Computed values

compound, space group, method, result
cubic perovskite AgNiF3, -, r²SCAN, calculated electronic band gap 1.50 eV
La2Ce2O7, Fd-3m, r²SCAN, V/N 15.9 Å³/atom